Task: estimate the r²SCAN result for a vacant oxygen site near the boundary between amorphous Al2O3 and the (-201) face of β-phase Ga2O3 (0.7 Å into the amorphous Al2O3 from interface 2, total charge +2, reaction: H in the O vacancy + H on a nearby anion → the vacancy + H2) (remark: one path at one site in one model; the reactants have a lower arrangement; only H's modes are counted, with one too many at the saddle; not checked against measurements).
Answer: ZPE correction to the forward barrier (H) -0.113 eV, ZPE correction to the forward barrier (D) -0.080 eV, zero-point energy correction to the reverse barrier for hydrogen -0.056 eV, change in reverse barrier height due to zero-point energy, D case -0.040 eV, zero-point energy contribution to ΔE of reaction, with hydrogen -0.056 eV and ZPE correction to the reaction energy (D) -0.040 eV

Task: estimate the r²SCAN result for an O atom (bonded to 4 Zn at 1.98 to 2.27 Å) in amorphous Ga-Zn oxide (Ga:Zn = 1:5) (defect-free, quenched sample 5) (remark: such values missed their lab check; a learned potential made the glass).
Answer: C_Q (e²qQ/h) of ¹⁷O 3.85 MHz and EFG tensor asymmetry 0.61

Q: What does r²SCAN give for B impurity at the Sigma 11 (113) symmetric tilt boundary about [1-10] in fcc Au (0.71 nm² per solute atom) (remark: not checked against measurements)?
A: The ΔE_seg,FS from interstitial bulk Au, minimum-energy site on either fracture surface, negative if bound is -0.95 eV.

Q: What does ωB97M-V//r²SCAN+rVV10 give for the reaction Y* + 3 F* + SiH4(g) → Y vacancy + YHF2(g) + SiH3F(g) at a top Y atom (originally bonded to 3 O and 3 F) on bixbyite-structure Y2O3(111) fluorinated to 3.1 F per nm² (1.94 nm² surface cell) (remark: r2SCAN+rVV10 missed its lab check on which materials etch)?
A: The overall ΔE per removed atom is 10.20 eV.

Q: What does r²SCAN+rVV10//rev-vdW-DF2 give for CH3CHC* → CH2CHC* + H* over the clean Al-terminated D023-ZrAl3(110) surface (remark: not checked against measurements)?
A: The energy change of the surface reaction, each species adsorbed on its own is 0.14 eV.

Q: What does HSE give for an Os-for-Ti substitution (Os_{Ti}) in rutile titanium(IV) oxide (P4_2/mnm) (charge +1, spin 3/2, about D2h symmetry, nucleus: Ti with 6 O at 1.91 to 2.01 Å, 3.6 Å from the atom with the most spin, mean of 4 alike)?
A: The spin density integrated over the atom's Voronoi cell is 0.010 electrons, the integrated p spin density inside the atomic PAW sphere is 0.001 electrons and the d contribution to the site's PAW-sphere spin magnetisation is 0.009 electrons.

Q: What does optB88-vdW//rev-vdW-DF2 give for the decomposition of *HCOOH to *HCO and *OH on PF3-modified Rh(111) (PF3 coverage 3.0 nm⁻²) (surface cell area 1.01 nm²) (remark: not checked against measurements)?
A: The energy change of the surface reaction, each species adsorbed on its own is 0.06 eV.

Task: estimate the r²SCAN with half a core hole result for an O atom (neighbours Zn at 2.03 Å (which has 4 O), Zn at 2.10 Å (5 O), In at 2.10 Å (5 O), In at 2.10 Å (6 O)) in amorphous In-Zn oxide (In:Zn = 2:1) (defect-free, quenched sample 1, 1 eV broadening, energy scale calibrated to ZnO's measured peak) (remark: not checked against measurements; a learned potential made the glass).
Answer: oxygen K-edge photoabsorption cross section at peak 1 of 3 0.84 Mb, O K-edge XAS intensity at the top of peak 2 of 3 (as a cross section) 1.01 Mb and O K-edge XANES peak cross-section (peak 3 of 3) 0.87 Mb

Task: estimate the r²SCAN result for a Zn atom (bonded to 5 O; 3.37 Å from the defect) at an O vacancy holding one H (charge -1; as H on metal; the missing O was bonded to 4 In; nearest metals In at 1.7 Å, In at 2.4 Å, In at 2.4 Å, In at 2.8 Å and Zn at 3.4 Å) in a-InZnO (In:Zn = 5:1) (remark: such values missed their lab check; a learned potential made the glass; metals trap two of the electrons, and in HSE06 such forms are almost never as stable as charge +1).
Answer: ⁶⁷Zn C_Q -28.5 MHz and EFG tensor asymmetry 0.76

Q: What does r²SCAN+rVV10 give for Na/Ga co-doped rocksalt ZnO with 16.7% Na and 16.7% Ga on the cation sites (fully relaxed Zn32Na8Ga8O48 supercell, one special quasi-random structure) (remark: not checked against measurements)?
A: The a-axis lattice constant is 4.273 Å.

Q: What does PBEsol on r²SCAN+rVV10 geometries give for a free-standing (110) film of 8 cation layers cut from cubic (Fm-3m) ZrO2 (with 3 H2O taken up on each face per 36 Å² cell) (remark: not checked against measurements; the film left that phase as it relaxed, and what it became depends on the search; some molecules are loosely bound and turn easily; sensitive to the arrangement of H)?
A: The absolute difference in E_vac between the top and bottom surfaces is 1.21 eV.

Q: What does GGA-PBEsol give for Na/Y co-substituted wurtzite ZnO with cation-site fractions of 16.7% Na and 16.7% Y (stress-free, Zn32Na8Y8O48 SQS supercell, one configuration, monodomain) (remark: not checked against measurements)?
A: The elastic modulus C11 is 122 GPa, the elastic modulus C12 is 86 GPa, the elastic modulus C13 is 66 GPa, the elastic modulus C33 is 114 GPa and the elastic modulus C44 is 32 GPa.

Task: estimate the transition-state theory on r²SCAN+rVV10 result for the reaction (O)2AlEt* + H2O → (O)2Al(OH)* + C2H6 (co-reactant's ligand exchange; following O-H* + AlEt3 → O-AlEt2* + C2H6 and then O-H* + O-AlEt2* → (O)2AlEt* + C2H6; the grafted Al is bonded to two O and one OH of the surface) on OH-terminated α-Al2O3(0001) with a bridging-OH coverage of 15.3 per nm² (1.37 nm² surface cell) (remark: this method missed its lab check on barriers).
Answer: log10(rate/s⁻¹) per free site from the gas at 1 Torr, 100 °C -1.9, log10(rate/s⁻¹) per free site from the gas at 1 Torr, 200 °C -1.0, log10(rate/s⁻¹) per free site from the gas at 1 Torr, 300 °C -0.3, log10(rate/s⁻¹) per free site from the gas at 1 Torr, 400 °C 0.2, log10 k (s⁻¹) for barrier crossing from the adsorbed state, 100 °C 0.2 and log10 k (s⁻¹) for barrier crossing from the adsorbed state, 200 °C 2.9

Task: estimate the r²SCAN+rVV10 result for single Ca atom on free-standing monolayer 1H-WS2 with a V_WS6 vacancy complex (one W and its six S neighbours missing) (as adsorbed).
Answer: atoms-in-molecules (AIM) charge on Ca 1.47 e, Hirshfeld atomic spin moment, Ca 0.12 μ_B, spin moment of the whole cell (N↑ − N↓) 4 μ_B, minimum Ca–S separation 3.23 Å and minimum Ca–W separation 3.38 Å

Q: What does r²SCAN give for substitutional P on Ru sites at the RuAl(110)/TiN(111) interface (N-terminated TiN) (A = 1.64 nm² per solute, coincidence lattice of 13:21 surface meshes, azimuthal rotation 11.3°, TiN strained by 1.7% and -1.2%) (remark: not checked against measurements; an idealized interface, with no sites tried inside the TiN; the host has moments that may be an artifact)?
A: The free-surface segregation energy E_seg^FS (solute on the TiN fracture surface, referenced to a substitutional site in bulk RuAl, negative if bound) is -2.12 eV.

Q: What does r²SCAN give for a regular O atom near the interface of SiO2 on Si0.5Ge0.5(001) strained to Si (0.5 Å into the amorphous SiO2 from interface 2, total charge +1, reaction: H in a bond of the channel → H on the interface's O) (remark: one path at one site in one model; not checked against measurements)?
A: The EFS − EIS is 0.38 eV.

Q: What does r²SCAN+rVV10 give for a single V adatom on 1L-WSe2 (remark: this method missed its lab check on metal adatoms)?
A: The Eb of the adatom relative to the free atom (negative = bound) is -1.535 eV.

Task: estimate the GGA-PBEsol result for the band of the O-H stretch of OH bonded to Hf (one mode per cell) at the reacting site before the step O-H* + Si2Cl6 → O-Si(SiCl3)Cl2* + HCl (SiCl3 = trichlorosilyl) on hydroxylated monoclinic HfO2(-111), with 2.3 terminal OH and 2.3 bridging OH per nm² (1.3 nm² cell) (remark: not checked against measurements).
Answer: integrated IR absorption intensity per cell, polarised along the surface normal 10 km/mol

Task: estimate the r²SCAN on r²SCAN+rVV10 geometries result for a Cl atom (bonded to 3 Pt of the surface) of the adsorbed product of the step AlCl3 → AlCl2* + Cl* on adsorbate-free Pt (111) facet (0.94 nm⁻² coverage) (remark: the program warned about the relaxation's electronic state; the product may have lower forms).
Answer: net Bader charge of the chlorine atom in the ground state -0.29 e, q_Bader(Cl) with the core hole (hole charge included) 0.04 e and adsorbate Bader electron gain in the core-hole state (overstates charge transfer) 0.70

Q: What does optB88-vdW on rev-vdW-DF2 geometries give for an ordered monolayer of the carboxylic acid C12H25NO2 (R-COOH → RCOO* + ½ H2, R = 11-aminoundecyl) on Cu(100) (clean surface) (remark: this kind of calculation missed its lab check)?
A: The surface density that minimises the energy per adsorbed molecule (3.94, 4.51 and 5.26 compared) is 5.26 molecules/nm².

Q: What does PBEsol + Kubo-Greenwood give for randomly distributed substitutional Zn on Si sites in NiSi (nickel monosilicide) (Pnma) (12.0 defects per 100 lattice sites, i.e. 24% of the Si sublattice, static lattice, directionally averaged) (remark: a cell changed shape, which a film might not allow)?
A: The residual resistivity ρ0 is 41.2 μΩ cm and the ρ_res/c (c = defect concentration) is 3.4 μΩ cm per % of sites.

Task: estimate the GGA-PBEsol result for the 8-formula-unit CaTiO3 perovskite supercell with 2 Bi substituted for Ca and 2 Sc for Ti (single SQS, zero stress, space group P1, pseudocubic axes with a ≤ b ≤ c) (remark: not checked against measurements; the perovskite cell's tilts and polarity may come from its cation order; the cell is polar, so this may be a frozen ferroelectric's response; includes local shifts around the defects).
Answer: ionic polarisation using formal charges 15.9 μC/cm²

Task: estimate the DD-PBE0 on r²SCAN geometries result for an extra Y atom in amorphous SiOCN with 11% H (charge +1, Fermi level at mid-gap, mean over cells' lowest sites) (remark: not checked against measurements; the glass is a bond-switching model).
Answer: solution energy referenced to the isolated Y atom -5.36 eV

Task: estimate the ωB97M-V//ωB97X-D3(BJ) result for the protolytic elimination of CH4 from AlH(CH3)Cl + HCl to form AlHCl2 in the gas phase (remark: this method missed its lab check on activation energies).
Answer: Δ‡H at 298 K (singlet PES, referenced to separated reactants) 9.1 kJ mol⁻¹